Simulation summary

A C atom (in C7H9Mn; bonded to 3 H and C) of the adsorbed product of the step O-H* + Mn(EtCp)2 → O-Mn(EtCp)* + EtCpH on α-cristobalite SiO2(101) with 4.9 single silanols per nm² (coverage 0.61 per nm²) was studied in r2SCAN ΔSCF on r2SCAN+rVV10 geometries (remark: not checked against measurements; the free molecule's spin state is unsure; the product may have lower forms), where its XPS chemical shift of C 1s vs. C bonded to 4 H in CH₄(g) equals -1.03 eV, its C 1s initial-state shift vs. C bound to 4 H in CH₄(g) equals 0.40 eV and its final-state relaxation contribution to the C 1s chemical shift from carbon bonded to 4 hydrogen atoms in the free CH₄ molecule equals -1.43 eV.
the reaction Cu(P(CH3)3)(Cp)* → Cu(Cp)* + P(CH3)3* on Al/Cu-terminated θ-CuAl2(101) was studied in harmonic transition-state theory on optB88-vdW//rev-vdW-DF2 (remark: the same calculation in rev-vdW-DF2 missed its lab check on barriers), where its common logarithm of the rate constant of the back reaction in s⁻¹ per site, at 300 °C and unit coverages equals 3.1 and its log₁₀ of the surface reaction probability per collision from the gas phase at 300 °C equals 0.0.
thermal Ru ALD on Ru(101̄1) using sequential pulses of CpRu(CO)2Et, O₃ and H₂ (doses: 10 Pa for 2 s then 100 Pa for 10 s then 100 Pa for 10 s, with 5 s purges) was studied in a mean-field microkinetic model on optB88-vdW//rev-vdW-DF2 (worse than guessing on published processes) (remark: this model missed its lab check; the model has no sink for the precursor's carbon, so any that stays limits growth; no sign that the precursor is stable; saturation is unsure, as dense layers rebuild the surface), where its ALD window upper limit (scan range 50–400 °C) equals 400 °C.
Within r2SCAN+rVV10, the etch step (*Si)GeCl3 + Cl(g) → *Si• + GeCl4(g) (Cl• breaking the last Ge-Si back bond, from the Ge side) on Si(111) whose top-layer Si atoms each carry one H (1.15 nm^2 surface supercell) (remark: this method missed its lab check on barriers; semilocal DFT tends to lower or remove radicals' barriers) is found to have an energy barrier from the adsorbed state of 0.22 eV.
The reaction N-H* + SiH3(NiPr2) → N-SiH3* + HNiPr2 (first ligand exchange) on aminated monoclinic HfO2(001), with 3.8 bridging NH2 and 3.8 bridging OH per nm² (1.06 nm² cell) was studied in rev-vdW-DF2//r2SCAN+rVV10 (remark: r2SCAN+rVV10 missed its lab check on barriers), where its reaction barrier with respect to the adsorbed initial state equals 0.99 eV, its energy of the transition state with respect to the infinitely separated reactants equals 0.35 eV and its reverse activation energy relative to the adsorbed products equals 0.47 eV.
Within r2SCAN ΔSCF, a Ga atom (with a share of the trapped electrons; neighbours O at 1.83, 1.94 and 1.94 Å; nearest metal Ga at 2.41 Å; 3.44 Å from the defect) at interstitial H (charge -1; as a hydroxyl; nearest metals Ga at 2.3 Å, Zn at 2.6 Å, Zn at 2.7 Å, Ga at 2.7 Å and Ga at 3.4 Å) in a-Ga-Zn-O (cation ratio Ga:Zn = 1:5) (remark: not checked against measurements; a learned potential made the glass; metals trap two of the electrons, and in HSE06 such forms are almost never as stable as charge +1; without the cell's charged background, about 0.2 eV higher per unit of positive charge) is found to have a Ga 2p core-level shift (CLS) from the mean Ga binding energy in the pristine film of -0.46 eV.
Within r2SCAN+rVV10, initially bare Ag(111), after adsorbing 1.2 Br per nm² (0.86 nm² cell) (remark: from a provisional projection) is found to have an ICOHP_avg(Br–Ag) for fcc-hollow Br adatoms each bound to 3 Ag of -0.88 eV and an ICOBI_avg(Br–Ag) for fcc-hollow Br adatoms each bound to 3 Ag of 0.15.
interstitial O atom in the vicinity of the a-Al₂O₃/a-InGaZnO₄ interface (on the a-Al₂O₃ side, 5.0 Å from interface 2, bonds: 1 O at charge +2, 3 Al at charge -2) was studied in TASK (remark: one site in one model; one charge is only metastable; the glass itself may hold the carrier; not converged with the cell's size; its depth differs with its charge; the same calculation in HSE06 missed its lab check), where its Fermi level above the amorphous InGaZnO₄ VBM at which charge states +2 and 0 have equal formation energy equals 0.13 eV.
Within r²SCAN, an additional S atom in a-TiSi (in one cell, at the highest saddle of the easiest endless path, with nearby atoms Ti 2.26, Si 2.29, Ti 2.33, Ti 2.39, Ti 2.51, Ti 2.83 Å away) (remark: a learned potential made the glass; no mode is imaginary here, as the unstable one also moves the host) is found to have a vibration frequency of the softest of the three sulfur modes in a static host of 35 1/cm, a S vibrational frequency (host atoms fixed, middle of three modes) of 293 1/cm and a highest of the three S vibrational frequencies with host atoms fixed of 415 1/cm.
As on Cd's site in zinc-blende CdTe [F-43m] was studied in r2SCAN+rVV10, where its As–Te nearest-neighbour bond length for charge 0 equals 2.76 angstrom and its As off-site displacement, q = 0 equals 0.77 angstrom.
Within rev-vdW-DF2//r2SCAN+rVV10, the reaction La(acnac)2* + Cl* + Hacnac(g) → La(acnac)3* + HCl(g) (acnac = 4-iminopent-2-en-2-olate) at a top La atom (originally bonded to 8 Cl) on LaCl₃ (101̄0) surface (1.96 nm^2 surface supercell) (remark: not checked against measurements; a state may be metastable) is found to have a ligand-uptake reaction energy of 0.67 eV.
Zr adatom at a close-packed Rh(100) step was studied in transition-state theory on RPBE with PBEsol's prefactor (remark: the same calculation in r2SCAN+rVV10 missed its lab check on barriers; the prefactor is assumed, and may be tenfold off), where its exchange rate per path for step descent at 25 °C equals 0.12 s⁻¹, its exchange rate per path for step descent at 100 °C equals 57 s⁻¹, its exchange rate per path for step descent at 250 °C equals 61000 s⁻¹ and its exchange rate per path for step descent at 400 °C equals 2.9e+06 s⁻¹.
Within GGA-PBEsol, the band of the symmetric Si-C stretch of CH3 bonded to Si (one mode per cell) at the reacting site after the step O-H* + SiMe3(NMe2) → O-SiMe3* + HNMe2 on GaAs(110) slab with a single H adsorbed on every top-layer As and a single OH on every top-layer Ga (supercell cross-section 1.4 nm²) (remark: not checked against measurements; the product may have lower forms; rough, from few k-points) is found to have an infrared intensity per cell, sum of the two in-plane polarizations of 5.4 km/mol.
the reaction TiCpCl3* → TiCpCl2* + Cl* on Al-terminated γ-TiAl(110) precovered with 6.6 H per nm² (1.37 nm² cell) was studied in optB88-vdW//rev-vdW-DF2 (remark: the same calculation in rev-vdW-DF2 missed its lab check on clean surfaces' barriers; counts from the reactant's rearranged layer; the top may be too high, as its layer is in a higher form than the reactant's), where its transition-state energy relative to the gas-phase reactant equals -1.82 eV.
Within r²SCAN, an O atom (bonded to 2 In and 1 Ga; 3.61 Å from the defect) at interstitial H (charge +1; as a hydroxyl; nearest metals Ga at 2.4 Å, Ga at 2.4 Å, In at 2.8 Å, In at 2.9 Å and Ga at 3.0 Å) in a-In-Ga-O (cation ratio In:Ga = 1:1) (remark: such values missed their lab check; a learned potential made the glass; includes a lasting rearrangement of the glass) is found to have a ¹⁷O C_Q of 6.34 MHz and a η (EFG) of 0.20.
Within r²SCAN, Ca migration by the vacancy mechanism in RuSi [Pm-3m] (on Si's site, paired with a vacancy of Si) is found to have a QTAIM charge of Ca in the ground-state configuration of 1.11 e, a magnetic moment of the calcium atom in the minimum-energy configuration of 0 Bohr magnetons, a relaxation volume in the lowest-energy state of 2.3 Å^3, a d_min(Ca-Ru) in the lowest-energy configuration of 2.65 angstrom and a d_min(Ca-Si) in the lowest-energy configuration of 2.90 angstrom.